DFT results

PBEsol gives the band of the skeletal bend at CH bonded to two C and Ru (mixed with the skeletal bend at Ru bonded to five C and two Si; bend of CH bonded to two C and Ru; the higher in wavenumber of 2 such; one mode per cell) at the reacting site after the step Si-H* + Ru(EtCp)(dmpd) → Si-Ru(EtCp)* + Hdmpd (dmpd = 2,4-dimethylpentadienyl) on H/Si(100)-(2×1) at 1 ML coverage (one H on each dimerized Si) (cell covering 1.2 square nanometres) (remark: not checked against measurements; the product may have lower forms) an infrared intensity (per cell, field normal to the surface) of 0.2 km/mol.
PBEsol gives the band of the O-H stretch of weakly hydrogen-bonded OH bonded to Si (the lower in wavenumber of 2 such; 2 modes per cell) at the reacting site before the step O-HfCl3* + Me2NNH2 → O-HfCl2(NHNMe2)* + HCl (earlier: HfCl4 binds at O-H and loses Cl as HCl) on α-cristobalite SiO₂(101) surface with 4.9 single silanol groups per nm² (cell covering 1.6 square nanometres) (remark: not checked against measurements) an infrared intensity (per cell, field normal to the surface) of 32 km/mol.
PBEsol gives the band of the skeletal bend at N bonded to two C and Si (the higher in wavenumber of 2 such; one mode per cell) at the reacting site before the step O-H* + O-SiH2(NEt2)* → (O)2SiH2* + HNEt2 (earlier: SiH2(NEt2)2 binds at O-H and loses NEt2 as HNEt2) on a-InGaZnO₄ terminated by OH at an areal density of 6.9 nm⁻² (cell covering 1.2 square nanometres) (remark: not checked against measurements; one small patch, and a learned potential made the glass; rough, from few k-points) an infrared intensity (per cell, summed over both in-plane directions) of 93 km/mol.
rev-vdW-DF2 predicts that the band of the antisymmetric Ta-N stretch of NH bonded to three Ta (the lower in wavenumber of 2 such; 17 modes per cell) on θ-TaN(0001), with a full layer of NH in the places of the next N (0.9 nm² cell) (remark: not checked against measurements; an idealized termination; less sure, as it couples to atoms that were held) has an infrared intensity (per cell, field normal to the surface) of 0.0 km/mol.
rev-vdW-DF2 gives the band of the rock of SiH3 bonded to Ge (2 modes per cell) at the reacting site before the step SiH3* → SiH* + H2(g) (at two bonded surface atoms (Ge-SiH3 and Ge-H)) on otherwise H-saturated Ge(110) surface (cell covering 1.4 square nanometres) (remark: not checked against measurements) an infrared intensity (per cell, field normal to the surface) of 1.8 km/mol.
rev-vdW-DF2 predicts that the band of the symmetric C-H stretch of CH3 bonded to Si (3 modes per cell) at the reacting site before the step O-SiMe3* + ZnEt2 → O-ZnEt* + SiMe3Et (earlier: SiMe3(NMe2) binds at O-H and loses NMe2 as HNMe2) on hydroxylated α-Al₂O₃(0001) (15.3 bridging OH/nm²) (cell covering 1.4 square nanometres) (remark: not checked against measurements) has an infrared intensity (per cell, field normal to the surface) of 2.0 km/mol.
PBEsol predicts that the band of the antisymmetric C-H stretch of CH3 bonded to three Rh (2 modes per cell) at the reacting site after the step InMe3 → InMe2* + Me* on Rh(111) with no preadsorbed species (cell covering 1.0 square nanometres) (remark: not checked against measurements; the product may have lower forms) has an infrared intensity (per cell, field normal to the surface) of 0.0 km/mol.
r²SCAN+rVV10 predicts that the band of the O-H stretch of OH bonded to two Hf and Mo (one mode per cell) at the reacting site after the step O-H* + MoO2Cl2 → O-MoO2Cl* + HCl on hydroxylated monoclinic HfO2(001), with 7.6 bridging OH per nm² (1.1 nm² cell) (remark: not checked against measurements; the product may have lower forms) has an infrared intensity (per cell, field normal to the surface) of 6.2 km/mol.
r²SCAN+rVV10 gives the band of the twist of CH2 bonded to C and S (mixed with the rock of CH3 bonded to C; one mode per cell) at the reacting site after the step EtSH → SEt* + H* (EtSH dissociates at a bond to H) on W(110) with no preadsorbed species (cell covering 1.1 square nanometres) (remark: not checked against measurements; the product may have lower forms) an infrared intensity (per cell, field normal to the surface) of 0.2 km/mol.
PBEsol predicts that the band of the antisymmetric stretch of H bonded to B and Ru (the higher in wavenumber of 2 such; one mode per cell) at the reacting site after the step BH3 → BH2* + H* on Ru(0001) with no preadsorbed species (cell covering 1.0 square nanometres) (remark: not checked against measurements; the product may have lower forms) has an infrared intensity (per cell, field normal to the surface) of 0.8 km/mol.
PBEsol predicts that the band of the less bonded N-H stretch of hydrogen-bonded NH2 bonded to Hf and Si (one mode per cell) at the reacting site before the step N-H* + N-HfCl3* → (N)2HfCl2* + HCl (earlier: HfCl4 binds at N-H and loses Cl as HCl) on β-Si₃N₄(0001) with 6.0 NH₂/nm² and 6.0 NH/nm² (cell covering 1.5 square nanometres) (remark: not checked against measurements; rough, from few k-points) has an infrared intensity (per cell, summed over both in-plane directions) of 34 km/mol.
PBEsol predicts that the band of the umbrella of CH3 bonded to N (mixed with the antisymmetric deformation of CH3 bonded to N; 7 modes per cell) at the reacting site after the step Hf(NMe2)4 → Hf(NMe2)3* + NMe2* on clean GaN(101̄0) (cell covering 1.0 square nanometres) (remark: not checked against measurements; the product may have lower forms; rough, from few k-points) has an infrared intensity (per cell, summed over both in-plane directions) of 75 km/mol.
PBEsol predicts that the band of the bend of NH bonded to three Al (mixed with the Mo-O stretch of O bonded to Mo; the lower in wavenumber of 2 such; one mode per cell) at the reacting site after the step N-H* + MoO2Cl2 → N-MoO2Cl* + HCl on AlN(101̄0) with NH₂ and H coadsorbed one per site on all first-layer Al and N atoms respectively (cell covering 0.9 square nanometres) (remark: not checked against measurements; the product may have lower forms) has an infrared intensity (per cell, field normal to the surface) of 24 km/mol.
r²SCAN+rVV10 gives the band of the rock of CH3 bonded to N (mixed with the antisymmetric N-C stretch of CH3 bonded to N; the lower in wavenumber of 2 such; 9 modes per cell) at the reacting site after the step O-H* + Hf(NMe2)4 → O-Hf(NMe2)3* + HNMe2 on OH-functionalized 4H-SiC(0001) with one group per top-layer Si atom (cell covering 1.0 square nanometres) (remark: not checked against measurements; an idealized termination; the product may have lower forms) an infrared intensity (per cell, field normal to the surface) of 18 km/mol.
PBEsol gives the band of the skeletal bend at Ti bonded to six O (mixed with the symmetric Hf-O stretch of O bonded to Hf and two Ti; one mode per cell) at the reacting site after the step HfCl4 → HfCl3* + Cl* on clean (110) facet of rutile TiO₂ (cell covering 1.1 square nanometres) (remark: not checked against measurements; the product may have lower forms; rough, from few k-points) an infrared intensity (per cell, summed over both in-plane directions) of 73 km/mol.
rev-vdW-DF2 predicts that the band of the Si-H stretch of SiH bonded to three Ge (mixed with the Si-H stretch of SiH bonded to two Ge and Si; one mode per cell) at the reacting site before the step Si-H* + Hf(NMe2)4 → Si-Hf(NMe2)3* + HNMe2 on Si0.5Ge0.5(100)-(2×1), with one H on each dimer atom (1.2 nm² cell) (remark: not checked against measurements; one random arrangement of the alloy) has an infrared intensity (per cell, field normal to the surface) of 6.8 km/mol.